When InGaAl₂Sb₂As₂ [Cm, #8] is calculated with DFT (PBEsol) (remark: doubtful: the gap is so narrow that the bands may be inverted), the hole eff. mass (directional harmonic avg.) is 0.083 m_e.
When K$_{2}$TlVSe$_{4}$ [I$\bar{4}$2m, No. 121] is calculated with DFT (r2SCAN), the hole eff. mass (directional harmonic avg.) is 0.999 m_e.
When KLiTe [P6$_{3}$/mmc, No. 194] is calculated with DFT (PBEsol), the hole eff. mass (directional harmonic avg.) is 0.542 m_e, the G$_{Hill}$ is 14.05 GPa, the Young's modulus E in the Hill approximation is 34.03 GPa, the elastic tensor component C$_{11}$ is 48.67 GPa and the elastic tensor component C$_{12}$ is 12.98 GPa.
When MgHfF$_{6}$ [R$\bar{3}$, No. 148] is calculated with DFT (PBEsol) (remark: doubtful), the hole eff. mass (directional harmonic avg.) is 3.445 m_e.
We ran mBJ on Zn$_{4}$Se$_{3}$Te [R3m, No. 160] and found that its hole eff. mass (directional harmonic avg.) is 0.392 m_e.
We ran LDA (VWN) on Mg$_{2}$CdZnO$_{4}$ [R$\bar{3}$m, No. 166] (remark: doubtful) and found that its hole eff. mass (directional harmonic avg.) is 1.172 m_e.
We ran rVV10 on Sc2H2FBr3 [P3m1] and found that its hole eff. mass (directional harmonic avg.) is 1.466 m_e, its G$_{Hill}$ is 19.39 GPa, its Young's modulus E in the Hill approximation is 49.94 GPa, its elastic tensor component C$_{11}$ is 126.2 GPa and its elastic tensor component C$_{12}$ is 45.43 GPa.
When LuScTa$_{2}$O$_{8}$ [C2, No. 5] is calculated with DFT (r2SCAN), the hole eff. mass (directional harmonic avg.) is 2.151 m_e.
We ran HLE17 on Mg$_{3}$GeC$_{2}$N$_{6}$ [C2/m, No. 12] and found that its hole eff. mass (directional harmonic avg.) is 1.270 m_e.
We ran DFT (PBEsol) on Cu2NiZrO4 [P2/m] and found that its hole eff. mass (directional harmonic avg.) is 1.203 m_e, its G$_{Hill}$ is 39.65 GPa, its Young's modulus E in the Hill approximation is 108.8 GPa, its largest single-site spin moment (m$_{max}$) is 1.497 μB, its VRH Poisson's ratio is 0.372 and its polycrystalline longitudinal sound velocity is 5.734 km/s.
When NaCaHgSb [F-43m] is calculated with mTASK, the hole eff. mass (directional harmonic avg.) is 0.172 m_e.
When Sr₂PdPtO₆ [P312, #149] is calculated with r2SCAN+D3(BJ), the hole eff. mass (directional harmonic avg.) is 2.500 m_e, the highest Gamma-point phonon wavenumber of the calculated cell is 633.0 cm^-1 and the mixing enthalpy with respect to P6322 SrPdO$_{3}$ and P6322 SrPtO$_{3}$ is -2.041 meV per atom.